DFT results

| crystal | case | theory | remark | ¹⁷O isotropic hyperfine coupling constant [MHz] | anisotropic part b of the ¹⁷O hyperfine interaction (A∥ = a_iso + 2b) [MHz] | eQV_zz/h at the ¹⁷O nucleus [MHz] | ∫(ρ↑ − ρ↓) dV over the atom's Voronoi cell [electrons] |
|---|---|---|---|---|---|---|---|
| alpha-quartz silicon dioxide | interstitial Cu atom (Cu_i), charge 0, spin 1/2, about C2 symmetry, nucleus: O with 2 Si at 1.60 to 1.71 Å, 2.5 Å from the atom with the most spin, mean of 2 alike | DD-PBE0 on HSE06 geometries | this charge is never the stable one | -137 | -24.5 | -4.78 | 0.153 |